Relaxed structures from a DFT study of these cases:
- a regular As-As bond with added 2 F near the interface of Al2O3 on As-terminated In0.5Ga0.5As(001)
- a regular As-As bond near the interface of Al2O3 on As-terminated In0.5Ga0.5As(001)

They can include metastable forms and reference structures, such as a clean host or a free molecule. Learned potentials proposed many of the starting structures, and made any amorphous part.

A periodic cell (Al58As56F2Ga24H4In24O81), relaxed in r2SCAN:
249
Lattice="11.849 0 0 0 11.7451 0 -0.5169 -0.4714 31.2563" pbc="T T T"
As 7.974 2.107 0.203
As 4.16 4.722 0.197
As 0.948 0.729 0.255
As 8.132 7.729 0.275
As 10.649 4.811 0.391
H 5.262 5.75 0.401
As 0.662 6.485 0.439
As 9.626 9.689 0.635
As 3.516 9.364 0.651
In -0.026 2.757 1.571
In 5.834 8.713 1.564
Ga 2.684 11.467 1.617
Ga 8.555 0.006 1.718
In 5.758 2.939 1.653
Ga 2.628 5.72 1.87
Ga 9.037 5.916 1.867
In 11.728 8.582 1.857
As 4.157 1.297 3.009
As 10.113 1.369 3.111
As 7.418 4.393 3.115
As 4.211 7.173 3.174
As 7.304 10.164 3.214
As 1.459 4.108 3.293
As 1.423 10.104 3.296
As 10.183 7.268 3.51
Ga 8.725 2.807 4.575
In 5.7 11.647 4.637
Ga 2.896 2.707 4.663
In 5.746 5.694 4.681
Ga 2.841 8.616 4.667
In 11.623 11.589 4.656
In 11.763 5.626 4.775
Ga 8.702 8.727 4.763
As 1.481 1.25 6.114
As 7.374 1.329 6.088
As 4.17 10.122 6.136
As 4.226 4.163 6.168
As 10.08 4.19 6.157
As 1.511 7.148 6.175
As 7.346 7.181 6.152
As 10.1 10.139 6.209
In -0.108 2.729 7.58
Ga 2.86 5.66 7.6
Ga 8.736 5.706 7.597
In -0.126 8.609 7.626
In 5.763 8.652 7.61
Ga 2.814 11.547 7.63
Ga 8.729 11.616 7.59
In 5.82 2.73 7.656
As 4.215 1.246 9.117
As 10.136 1.27 9.06
As 1.481 4.209 9.053
As 7.402 4.241 9.104
As 4.224 7.114 9.065
As 10.104 7.144 9.102
As 1.487 10.053 9.119
As 7.384 10.122 9.053
Ga 2.855 2.765 10.526
Ga 8.816 2.768 10.5
In -0.146 5.625 10.539
Ga 2.879 8.545 10.548
Ga 8.69 8.629 10.526
In -0.129 11.541 10.543
In 5.802 5.697 10.599
In 5.819 11.513 10.597
As 1.465 1.315 11.96
As 7.436 1.33 12.005
As 1.494 7.057 11.974
As 4.295 9.954 12.033
As 10.098 10.046 12.029
As 10.148 4.137 12.051
As 4.238 4.177 12.054
As 7.379 7.183 12.077
Ga 9.083 0.107 13.321
Ga 2.891 11.54 13.262
Ga 8.74 5.631 13.444
In -0.109 8.519 13.409
Ga 2.804 5.589 13.506
In -0.099 2.685 13.581
In 5.908 2.796 13.572
In 5.766 8.495 13.722
As 1.438 10.17 14.638
As 4.339 1.092 14.748
As 10.265 6.92 14.844
As 1.569 4.05 15.058
As 7.434 4.312 15.069
As 4.038 7.042 15.066
As 10.169 1.248 15.191
As 7.237 9.621 15.652
Ga 2.78 8.871 16.187
Ga 3.025 2.41 16.317
In -0.057 5.516 16.495
In -0.078 11.261 16.463
Ga 8.819 2.927 16.609
In 5.694 5.643 16.626
Ga 9.318 8.287 16.608
In 5.607 11.472 16.609
As 7.081 7.82 17.405
As 0.935 7.78 17.472
As 2.062 0.501 17.743
H 8.421 0.316 17.813
As 7.333 1.37 17.832
As 4.532 3.544 17.81
As 3.653 10.343 17.962
As 10.151 4.405 18.123
As 10.964 9.336 18.073
H 1.48 7.572 18.868
F 7.489 5.116 18.973
F 5.356 6.492 19.221
Al 2.938 4.056 19.466
O 9.572 11.439 19.722
Al -0.195 3.664 19.848
O 1.304 4.693 19.791
O -0.002 1.863 19.912
Al 6.307 8.045 19.891
Al 8.615 5.927 19.985
Al 1.597 1.032 20.087
O 9.669 7.305 20.084
O 6.727 9.749 20.107
O 4.527 0.44 20.265
Al 7.426 1.783 20.287
Al 10.366 1.002 20.483
O 9.127 2.302 20.517
O 2.69 2.493 20.455
Al 8.272 10.635 20.506
Al 4.418 2.047 20.732
O 6.025 2.81 20.71
O 3.649 5.191 20.681
Al 5.594 10.982 20.818
O 7.21 6.853 20.879
Al 5.215 6.048 20.961
O 7.153 0.19 21.072
Al 1.962 5.857 21.103
O 4.968 7.821 21.138
O 1.276 -0.131 21.309
O 8.672 4.942 21.52
O 2.406 7.531 21.459
Al 9.996 8.159 21.531
O 11.117 3.785 21.583
O 0.211 6.408 21.717
O 9.11 9.77 21.796
O -0.265 8.985 21.89
Al 9.264 3.364 21.973
Al 3.735 8.583 22.142
O 4.601 10.232 22.113
O 10.54 0.708 22.251
O 6.027 5.189 22.337
Al 6.079 3.413 22.427
Al 0.704 10.437 22.395
O 4.274 2.701 22.472
Al 0.961 7.842 22.487
O 7.707 2.582 22.587
O 1.833 4.79 22.578
Al 7.735 6.124 22.565
Al 0.029 4.97 22.661
Al 2.647 3.299 22.906
O 9.259 7.192 22.878
O 2.037 9.406 23.017
Al 9.718 10.706 23.191
Al 11.339 1.876 23.329
O 1.201 2.408 23.379
O 5.853 0.819 23.741
O 10.01 3.028 23.652
Al 4.744 11.074 23.673
O 3.961 7.784 23.784
O 11.417 10.724 23.827
O 8.47 -0.017 23.942
Al 7.486 1.451 23.923
O 6.998 7.167 24.107
O 3.501 0.59 24.198
O 1.091 7.432 24.218
O 6.009 3.258 24.266
O 8.223 4.98 24.274
Al 4.612 2.018 24.446
O 11.357 5.192 24.357
O 6.092 10.086 24.406
Al 8.763 7.665 24.509
O 9.029 9.412 24.484
O 3.18 3.366 24.671
Al 5.339 7.279 24.744
Al 2.53 8.61 24.666
Al 9.806 4.373 24.844
O 3.721 10.027 24.922
Al 6.629 4.734 25.011
Al 7.712 10.443 24.955
O -0.169 1.441 25.056
Al 1.43 2.403 25.269
O 5.062 5.579 25.267
Al -0.187 -0.278 25.4
Al 0.714 6.112 25.376
Al 2.982 -0.245 25.731
O 7.896 1.701 25.713
Al 3.573 4.702 25.827
O 9.53 7.007 25.914
O 2.393 5.943 25.961
Al 5.307 9.908 26.031
O 1.312 10.769 25.958
O 2.397 1.344 26.339
O 4.923 2.023 26.263
O 0.922 3.711 26.282
O 5.316 8.146 26.313
O 9.794 3.52 26.396
O 2.209 8.477 26.413
O 10.253 0.015 26.473
Al 9.547 1.704 26.503
O 7.117 10.297 26.604
Al 6.566 2.392 26.679
O 6.799 4.159 26.671
O 4.405 11.18 26.913
O 0.228 6.718 26.998
Al 10.492 7.599 27.239
O 11.114 9.276 27.296
Al 1.098 9.588 27.4
Al 3.498 2.086 27.542
O 3.491 3.902 27.454
Al 2.112 7.003 27.523
Al 1.08 3.684 28.013
Al 5.191 7.653 28.034
Al 10.595 10.858 27.999
Al 9.666 3.74 28.233
O 9.388 1.951 28.293
Al 6.742 4.879 28.279
O 3.821 6.559 28.251
Al 7.675 10.052 28.272
O 6.902 2.062 28.354
O 6.572 6.613 28.416
O 8.38 8.491 28.371
O 0.437 11.169 28.396
O 1.84 2.176 28.666
O 11.314 4.154 28.665
O 8.436 4.925 28.734
O 1.676 5.326 28.708
O 1.732 8.47 28.73
Al 4.739 11.269 28.669
O 10.268 6.798 28.837
O 4.69 9.188 28.782
O 9.035 11.138 28.754
O 4.446 1.384 28.914
Al 3.621 4.92 28.976
O 6.532 11.214 29.016
Al 8.009 0.858 29.149
Al 8.395 6.879 29.093
O 5.428 4.132 29.182
Al -0.113 5.809 29.247
O 2.961 11.068 29.204
Al 1.54 0.494 29.367
Al 3.055 9.301 29.599
Al 5.697 2.395 29.652
H 9.525 9.405 30.458

A periodic cell (Al58As56F2Ga24H4In24O81, charge -1, net moment 1 μB), relaxed in r2SCAN:
249
Lattice="11.849 0 0 0 11.7451 0 -0.5169 -0.4714 31.2563" pbc="T T T"
As 0.957 0.738 0.229
As 7.982 2.105 0.188
As 4.17 4.698 0.166
As 8.127 7.749 0.244
As 10.652 4.795 0.315
As 0.667 6.476 0.312
H 5.267 5.729 0.388
As 9.638 9.688 0.618
As 3.509 9.369 0.658
In 11.807 2.76 1.54
In 5.745 2.929 1.636
In 5.818 8.705 1.567
Ga 2.667 11.469 1.618
Ga 8.553 -0.002 1.691
Ga 2.596 5.717 1.792
Ga 9.045 5.896 1.809
In 11.751 8.533 1.8
As 4.141 1.293 2.99
As 10.102 1.362 3.072
As 7.412 4.389 3.076
As 4.186 7.143 3.128
As 1.446 4.115 3.241
As 7.298 10.164 3.18
As 1.396 10.085 3.266
As 10.171 7.257 3.457
Ga 8.708 2.793 4.538
Ga 2.866 2.712 4.628
In 5.723 5.679 4.645
Ga 2.826 8.596 4.626
In 5.683 11.633 4.611
In 11.593 11.576 4.626
In 11.742 5.613 4.733
Ga 8.685 8.712 4.724
As 7.354 1.318 6.048
As 1.44 1.259 6.065
As 4.192 4.162 6.132
As 10.06 4.175 6.107
As 1.484 7.139 6.129
As 7.312 7.18 6.108
As 4.153 10.1 6.09
As 10.064 10.133 6.172
Ga 8.705 5.688 7.536
In 5.787 2.719 7.609
In 11.7 2.721 7.567
Ga 2.818 5.653 7.572
In 5.741 8.646 7.6
In 11.693 8.602 7.578
Ga 2.777 11.537 7.552
Ga 8.691 11.602 7.574
As 4.163 1.228 9.03
As 10.09 1.266 9.039
As 1.436 4.209 9.036
As 7.375 4.229 9.034
As 4.164 7.119 9.035
As 10.073 7.122 9.023
As 1.441 10.078 9.04
As 7.359 10.113 9.048
Ga 2.815 2.724 10.472
Ga 8.739 2.751 10.486
In 11.648 5.643 10.52
In 5.761 5.668 10.518
Ga 2.794 8.577 10.492
Ga 8.717 8.604 10.495
In -0.169 11.528 10.515
In 5.755 11.536 10.549
As 1.427 1.299 11.935
As 1.403 7.13 11.949
As 7.36 1.318 11.956
As 4.213 4.134 11.962
As 10.085 4.145 12.007
As 7.332 7.154 11.978
As 4.211 9.974 11.966
As 10.111 10.025 11.969
Ga 8.745 -0.182 13.344
Ga 2.787 5.611 13.325
Ga 2.829 11.522 13.273
Ga 8.663 5.627 13.396
In -0.141 2.704 13.531
In -0.169 8.557 13.517
In 5.831 2.752 13.557
In 5.769 8.549 13.59
As 4.169 1.145 14.805
As 1.496 10.163 14.795
As 10.078 1.169 14.907
As 1.484 4.251 14.894
As 4.078 6.968 14.903
As 9.981 7.034 14.885
As 7.433 10.168 14.875
As 7.358 4.312 15.064
Ga 2.818 2.62 16.237
Ga 2.865 8.684 16.219
Ga 8.805 8.691 16.341
Ga 8.799 2.744 16.37
In -0.243 5.615 16.393
In -0.215 11.376 16.416
In 5.675 11.445 16.397
In 5.59 5.608 16.655
As 0.739 7.852 17.454
As 10.771 3.533 17.647
As 6.6 7.875 17.623
As 1.391 1.283 17.685
H 8.411 0.249 17.798
As 7.333 1.314 17.768
As 4.408 3.517 17.816
As 4.635 9.47 17.812
As 10.68 9.416 17.893
F 8.444 5.466 18.663
H 1.073 7.603 18.909
Al 2.818 4.038 19.472
F 5.942 5.546 19.61
O 9.561 -0.247 19.789
O 1.218 4.729 19.82
Al -0.26 3.692 19.895
Al 6.414 8.069 20.049
Al 1.545 1.106 20.135
O 4.49 0.456 20.232
Al 7.44 1.799 20.206
Al 8.726 6.162 20.151
O 9.95 7.353 20.173
O 6.796 9.77 20.218
O -0.035 1.936 20.281
O 9.109 2.356 20.547
Al 10.324 1.041 20.591
O 2.659 2.536 20.635
Al 8.296 10.675 20.599
Al 4.446 2.078 20.692
O 6.067 2.823 20.708
O 3.536 5.162 20.702
Al 5.592 11.007 20.755
Al 5.108 5.878 21.024
O 4.964 7.653 21.029
O 7.135 0.248 21.055
Al 1.891 5.864 21.143
O 7.47 7.116 21.061
O 1.333 -0.156 21.282
O 8.594 4.995 21.53
O 2.427 7.526 21.492
O 10.997 3.998 21.562
Al 10.077 8.216 21.635
O 0.235 6.47 21.816
O 9.165 9.81 21.869
Al 9.245 3.442 21.993
O -0.204 9.043 21.972
Al 3.8 8.528 22.107
O 4.652 10.177 22.068
O 10.484 0.694 22.348
Al 6.122 3.417 22.436
O 6.038 5.216 22.41
Al 0.787 10.472 22.437
O 4.332 2.698 22.467
O 1.777 4.739 22.587
Al 7.765 6.184 22.643
Al 1.01 7.886 22.555
O 7.746 2.625 22.653
Al 2.623 3.22 22.748
Al -0.006 5.023 22.723
O 9.373 7.19 22.964
O 2.098 9.414 23.053
Al 9.797 10.779 23.229
Al 11.336 1.861 23.39
O 1.206 2.333 23.356
Al 4.785 11.048 23.64
O 5.878 0.804 23.731
O 10.071 3.089 23.654
O 4.024 7.778 23.766
Al 7.5 1.454 23.94
O -0.345 10.792 23.869
O 8.486 -0.009 23.965
O 7.062 7.217 24.143
O 3.527 0.561 24.161
O 6.022 3.244 24.28
O 8.238 4.998 24.306
O 1.117 7.468 24.29
Al 4.619 2.014 24.405
O 11.368 5.239 24.434
O 6.135 10.069 24.389
O 9.115 9.44 24.537
O 3.174 3.35 24.614
Al 8.844 7.697 24.56
Al 2.588 8.614 24.683
Al 5.39 7.281 24.751
Al 9.823 4.401 24.885
O 3.779 10.019 24.924
Al 7.751 10.433 24.943
Al 6.633 4.719 25.011
O -0.157 1.493 25.122
Al 1.495 2.433 25.238
O 5.076 5.583 25.255
Al -0.117 -0.236 25.452
Al 0.707 6.159 25.463
Al 3.034 -0.244 25.72
O 7.94 1.713 25.722
Al 3.564 4.693 25.779
O 2.409 5.959 25.985
O 9.598 7.013 25.952
Al 5.351 9.909 26.02
O 1.374 10.768 25.977
O 4.956 1.992 26.233
O 2.44 1.347 26.312
O 0.989 3.723 26.278
O 5.348 8.149 26.317
O 9.813 3.536 26.425
O 2.267 8.479 26.435
O 10.302 0.028 26.503
Al 9.595 1.721 26.518
O 7.157 10.28 26.592
Al 6.59 2.387 26.668
O 6.809 4.158 26.67
O 4.449 11.172 26.911
O 0.242 6.719 27.156
Al 10.377 7.712 27.344
O 11.169 9.307 27.339
O 3.565 3.896 27.411
Al 1.155 9.593 27.419
Al 3.553 2.081 27.512
Al 2.197 7.016 27.55
Al 1.132 3.671 28.007
Al 5.231 7.664 28.037
Al 10.666 10.897 28.032
Al 7.758 10.036 28.24
O 9.438 1.949 28.315
O 6.943 2.05 28.339
Al 9.707 3.743 28.274
Al 6.773 4.893 28.265
O 3.883 6.559 28.262
O 8.537 8.469 28.253
O 6.628 6.64 28.399
O 0.513 11.193 28.398
O 11.369 4.179 28.624
O 1.906 2.175 28.654
O 8.457 4.926 28.733
O 1.769 5.297 28.685
O 1.796 8.48 28.749
Al 4.797 11.266 28.664
O 4.74 9.191 28.797
O 9.089 11.129 28.765
O 4.5 1.383 28.891
Al 3.666 4.9 28.949
O 10.262 6.798 28.882
Al -0.038 5.884 29.035
O 6.596 11.183 28.996
Al 8.047 0.85 29.149
Al 8.423 6.87 29.107
O 5.472 4.138 29.174
O 3.027 11.079 29.222
Al 1.61 0.507 29.38
Al 5.743 2.4 29.64
Al 3.11 9.316 29.624
H 9.532 9.413 30.44

A periodic cell (Al58As56F2Ga24H4In24O81, charge -2), relaxed in r2SCAN:
249
Lattice="11.849 0 0 0 11.7451 0 -0.5169 -0.4714 31.2563" pbc="T T T"
As 7.972 2.123 0.148
As 0.963 0.759 0.246
As 4.177 4.727 0.16
As 10.669 4.835 0.323
H 5.273 5.766 0.345
As 0.681 6.512 0.293
As 8.141 7.777 0.252
As 9.659 9.72 0.609
As 3.526 9.4 0.662
In -0.017 2.8 1.545
In 5.773 2.97 1.626
In 5.84 8.739 1.572
Ga 2.693 11.504 1.623
Ga 8.574 0.035 1.685
Ga 2.615 5.76 1.788
Ga 9.073 5.934 1.824
In 11.783 8.573 1.792
As 4.176 1.332 2.991
As 10.126 1.402 3.076
As 7.44 4.426 3.08
As 4.216 7.179 3.136
As 1.476 4.156 3.248
As 7.327 10.202 3.185
As 1.427 10.122 3.273
As 10.208 7.302 3.461
In 5.724 -0.063 4.623
Ga 2.908 2.755 4.636
Ga 8.744 2.84 4.554
Ga 2.866 8.641 4.64
In 11.635 11.625 4.636
In -0.068 5.664 4.748
In 5.766 5.726 4.659
Ga 8.729 8.759 4.736
As 1.492 1.298 6.079
As 7.397 1.366 6.065
As 4.241 4.201 6.143
As 10.1 4.226 6.125
As 1.531 7.184 6.146
As 7.36 7.227 6.123
As 4.201 10.144 6.104
As 10.113 10.178 6.185
Ga 8.749 -0.091 7.592
In -0.093 2.773 7.577
In 5.84 2.771 7.639
Ga 2.874 5.699 7.59
Ga 8.755 5.747 7.574
In -0.1 8.655 7.608
In 5.798 8.7 7.624
Ga 2.839 11.583 7.587
As 10.152 1.32 9.05
As 1.497 4.253 9.048
As 4.228 7.162 9.05
As 4.231 1.274 9.07
As 7.423 4.285 9.07
As 10.133 7.182 9.06
As 1.506 10.119 9.075
As 7.421 10.168 9.065
In -0.098 -0.15 10.54
Ga 2.876 2.78 10.508
Ga 8.814 2.81 10.512
In -0.128 5.689 10.546
Ga 2.87 8.607 10.534
Ga 8.785 8.685 10.542
In 5.848 -0.151 10.601
In 5.809 5.726 10.573
As 1.49 1.361 11.969
As 7.463 1.387 12.002
As 4.253 4.191 12.017
As 10.165 4.194 12.037
As 1.487 7.141 11.987
As 7.411 7.209 12.004
As 4.296 10.017 11.986
As 10.179 10.127 12.011
Ga 2.91 -0.175 13.291
Ga 8.754 5.693 13.435
Ga 8.867 -0.051 13.459
Ga 2.827 5.627 13.455
In -0.086 8.616 13.496
In -0.072 2.763 13.592
In 5.909 2.817 13.583
In 5.858 8.599 13.631
As 4.245 1.217 14.803
As 1.558 10.206 14.768
As 10.112 7.096 14.881
As 7.54 10.241 14.881
As 4.174 7.002 14.951
As 10.216 1.298 15.101
As 1.538 4.21 15.067
As 7.451 4.358 15.078
Ga 2.968 8.768 16.205
Ga 8.946 8.768 16.325
In 5.759 -0.223 16.381
Ga 2.857 2.482 16.428
Ga 8.912 2.937 16.533
In -0.15 5.692 16.476
In 0.016 11.476 16.543
In 5.733 5.658 16.714
As 0.884 7.935 17.448
As 6.822 7.955 17.54
H 8.475 0.323 17.762
As 2.173 0.551 17.778
As 7.396 1.386 17.752
As 4.78 9.513 17.771
As 4.493 3.535 17.86
As 10.802 9.466 17.897
As 10.156 4.442 18.122
H 1.243 7.682 18.897
F 7.465 5.029 19.003
F 5.284 6.348 19.335
Al 2.929 4.046 19.532
O 9.536 11.42 19.744
O 1.298 4.687 19.836
Al -0.215 3.665 19.851
O -0.04 1.868 19.97
Al 8.592 5.885 19.975
Al 6.278 7.975 19.953
Al 1.561 1.033 20.066
O 9.621 7.284 20.104
O 4.5 0.41 20.231
Al 7.432 1.747 20.191
O 6.757 9.658 20.267
Al 10.346 0.974 20.492
O 9.113 2.274 20.518
Al 8.255 10.603 20.542
Al 4.448 2.027 20.677
O 2.658 2.513 20.67
O 6.066 2.781 20.701
O 3.63 5.12 20.816
Al 5.564 10.93 20.761
O 7.178 6.762 20.934
O 7.115 0.179 21.011
Al 5.214 5.976 21.056
Al 1.94 5.822 21.17
O 4.964 7.742 21.242
O 1.234 -0.156 21.282
O 8.681 4.895 21.519
O 2.372 7.504 21.492
Al 9.968 8.139 21.538
O 11.102 3.768 21.598
O 0.187 6.376 21.78
O 9.116 9.756 21.828
O -0.284 8.958 21.89
Al 9.265 3.322 21.977
O 4.555 10.206 22.087
Al 3.71 8.548 22.162
O 10.506 0.662 22.268
Al 6.11 3.333 22.435
O 6.045 5.113 22.431
Al 0.688 10.414 22.376
O 4.347 2.624 22.481
Al 0.923 7.822 22.521
O 7.733 2.541 22.628
O 1.802 4.728 22.618
Al 7.76 6.051 22.571
Al 2.634 3.183 22.682
Al 0.013 4.925 22.705
O 9.231 7.167 22.891
O 2.009 9.388 23.031
Al 9.73 10.705 23.194
Al 11.352 1.836 23.308
O 1.213 2.325 23.306
Al 4.731 11.041 23.644
O 10.037 2.996 23.661
O 5.857 0.762 23.772
O 3.907 7.759 23.814
O 11.421 10.695 23.835
O 8.456 -0.057 23.95
Al 7.482 1.415 23.945
O 3.49 0.552 24.175
O 6.974 7.077 24.192
O 6.038 3.201 24.3
O 8.239 4.945 24.254
O 1.017 7.457 24.274
Al 4.594 1.997 24.406
O 11.335 5.183 24.401
O 6.067 10.01 24.371
Al 8.75 7.623 24.525
O 9.021 9.369 24.497
O 3.154 3.308 24.602
Al 2.49 8.608 24.678
Al 9.799 4.331 24.845
Al 5.291 7.244 24.755
Al 6.596 4.766 24.936
O 3.708 10.001 24.922
Al 7.684 10.387 24.91
O -0.126 1.421 25.029
Al 1.486 2.387 25.193
O 4.988 5.541 25.231
Al -0.161 -0.283 25.39
Al 0.637 6.143 25.44
Al 2.985 -0.264 25.719
O 7.914 1.683 25.716
Al 3.491 4.66 25.756
O 9.558 6.994 25.919
O 2.334 5.929 25.97
Al 5.289 9.877 26.005
O 1.32 10.736 25.963
O 4.919 1.989 26.238
O 2.402 1.317 26.323
O 0.952 3.661 26.252
O 5.288 8.122 26.319
O 9.787 3.503 26.407
O 2.194 8.449 26.429
O 10.289 0.03 26.475
Al 9.549 1.698 26.51
Al 6.558 2.427 26.605
O 6.792 4.199 26.618
O 7.104 10.254 26.567
O 4.408 11.149 26.903
O 0.183 6.695 27.145
Al 10.312 7.7 27.321
O 11.119 9.292 27.323
O 3.501 3.877 27.402
Al 1.103 9.571 27.416
Al 3.52 2.064 27.502
Al 2.146 6.986 27.535
Al 1.099 3.646 27.979
Al 5.187 7.649 28.037
Al 10.631 10.891 28.002
Al 9.671 3.729 28.247
Al 6.742 4.892 28.227
O 3.839 6.544 28.248
O 8.501 8.455 28.231
Al 7.719 10.024 28.208
O 9.405 1.934 28.306
O 6.911 2.06 28.286
O 6.591 6.635 28.412
O 0.471 11.168 28.406
O 11.333 4.163 28.603
Al 4.762 11.256 28.649
O 1.868 2.161 28.656
O 8.422 4.91 28.721
O 1.725 5.283 28.665
O 1.758 8.464 28.747
O 9.048 11.122 28.723
O 4.705 9.178 28.796
O 4.469 1.371 28.886
Al 3.627 4.886 28.928
O 10.217 6.787 28.868
Al -0.081 5.873 29.003
O 6.564 11.179 28.972
Al 8.002 0.847 29.105
O 5.437 4.13 29.131
Al 8.386 6.862 29.106
O 2.99 11.067 29.208
Al 1.575 0.495 29.37
Al 5.723 2.397 29.595
Al 3.073 9.306 29.614
H 9.543 9.439 30.426
